With r2SCAN meta-GGA, we obtain for Tl₂Ge₂O₇ (C2/m, no. 12) a formation energy of -1.32 eV atom⁻¹. Calculations on ZnGa₂GeP₄ (I-42m, no. 121) with r2SCAN meta-GGA yield a formation energy of -0.41 eV atom⁻¹.